Q: What does GGA-PBEsol give for Pt2NiCuAl2 (R3m)?
A: The density of states within about 0.4 eV of the Fermi level is 0.572 states/eV per atom.

Q: What does r2SCAN-L give for the point defect Lu_{La} in rhombohedral La₃Pt₄ (R3̄) (1 of 12 replaced)?
A: The density of states within about 0.4 eV of the Fermi level is 0.491 states/eV per atom.

Task: estimate the r²SCAN result for the neutral point defect v_{Ga} in tetragonal HfV₂Ga₄ (I4/mmm) (supercell size: 28 atoms, reference: pure elements).
Answer: formation energy 2.3 eV

Q: What does r²SCAN give for a (112̄0)-oriented hexagonal BaPdO₃ surface (P6₃mc) (d_slab = 11.3 Å)?
A: The surface energy is 0.7 J/m2.